[HSE06] WMoSi2 (P21/m): DOS near EF (about ±0.2 eV) = 0.048 states/eV per atom
[rVV10+U] Lu4P3Sb (Cmmm): DOS near EF (about ±0.2 eV) = 0.129 states/eV per atom
[r²SCAN] AuAgIn4 (P4/mmm): atomic volume = 23.8 Å³/atom
[r²SCAN] Ba3La2Y2O9 (R3): low-frequency dielectric constant = 24.7